Simulation summary

the reaction ScI2* + H* → ScI* + HI* on Al/Sc-terminated Al3Sc(111) | r²SCAN+rVV10//rev-vdW-DF2 (remark: the same calculation in rev-vdW-DF2 missed its lab check; no saddle, and the path may rise further; the top lies below the separated reactants or products) | barrier along the proposed path, relative to the separately adsorbed reactants 2.66 eV
Langmuir–Hinshelwood step Al(CH3)2* + MoCl5* → Al(CH3)2Cl* + MoCl4* on Mo(111) | RPBE//rev-vdW-DF2 (remark: a lower minimum lies just before the saddle; no saddle was found on the path; further bonds break past the saddle) | barrier along the proposed path, relative to the separately adsorbed reactants 0.13 eV
step in which adsorbed CH3C(C)OH and adsorbed O react to give adsorbed CH3C(C)O and adsorbed OH on Ru(0001) | optB88-vdW//rev-vdW-DF2 (remark: the same calculation in rev-vdW-DF2 missed its lab check; no saddle was found on the path; the top lies below the separated reactants or products) | barrier along the proposed path, relative to the separately adsorbed reactants 0.34 eV
the reaction TaI* + H* → Ta* + HI* on N-terminated ε-TaN(10-11) | RPBE//rev-vdW-DF2 (remark: no saddle, and the path may rise further) | barrier along the proposed path, relative to the separately adsorbed reactants 3.56 eV
Rh(111) surface reaction between an adsorbed hfac ligand and CH3OH* that produces H(hfac)* and CH3O*, Hhfac: hexafluoroacetylacetone (enol), hfac: hexafluoroacetylacetonate | rev-vdW-DF2 (remark: this method missed its lab check; a lower minimum lies just before the saddle; no saddle was found on the path) | barrier along the proposed path, relative to the separately adsorbed reactants 0.11 eV
the reaction CuI* + BH2* → Cu* + BH2I* on Cu(111) | r²SCAN+rVV10//rev-vdW-DF2 (remark: the same calculation in rev-vdW-DF2 missed its lab check; no saddle was found on the path; a reactant or product has no intact minimum) | barrier along the proposed path, relative to the separately adsorbed reactants 0.32 eV
the reaction AlCl* + H* → Al* + HCl* on Al/Co-terminated CoAl(110) | optB88-vdW//rev-vdW-DF2 (remark: the same calculation in rev-vdW-DF2 missed its lab check; no saddle was found on the path; the top lies below the separated reactants or products) | barrier along the proposed path, relative to the separately adsorbed reactants 2.45 eV
the reaction TiBr* + H* → Ti* + HBr* on N/Ti-terminated TiN(100) | optB88-vdW//rev-vdW-DF2 (remark: the same calculation in rev-vdW-DF2 missed its lab check; freeing the products takes more than this barrier; no saddle, and the path may rise further; a reactant or product has no intact minimum) | barrier along the proposed path, relative to the separately adsorbed reactants 2.18 eV
conversion of adsorbed AlH(CH3)2Cl and adsorbed RuCl(CO)3 into adsorbed Al(CH3)2Cl and adsorbed RuHCl(CO)3 on Al-terminated RuAl(100) | optB88-vdW//rev-vdW-DF2 (remark: the same calculation in rev-vdW-DF2 missed its lab check; no saddle, as the path falls straight to the products) | barrier along the proposed path, relative to the separately adsorbed reactants 1.12 eV
the reaction RhCl(CO)2* + AlI3* → AlClI3* + Rh(CO)2* on Al/Rh-terminated RhAl(110) | r²SCAN+rVV10//rev-vdW-DF2 (remark: the same calculation in rev-vdW-DF2 missed its lab check; close to its periodic image, so may depend on the cell's size; no saddle, as the path falls straight to the products) | barrier along the proposed path, relative to the separately adsorbed reactants 2.33 eV
conversion of adsorbed AlH3Br and adsorbed TiBr3 into adsorbed TiHBr3 and adsorbed AlH2Br on Al-terminated Al3Ti(110) | r²SCAN+rVV10//rev-vdW-DF2 (remark: the same calculation in rev-vdW-DF2 missed its lab check; may include the slab's own magnetism; the program warned about an electronic state; no saddle was found on the path) | barrier along the proposed path, relative to the separately adsorbed reactants 0.37 eV
surface reaction HBr* + O* → OH* + Br* on the W(110) surface | rev-vdW-DF2 (remark: this method missed its lab check; no saddle, as the path falls straight to the products; the top lies below the separated reactants or products) | barrier along the proposed path, relative to the separately adsorbed reactants -0.10 eV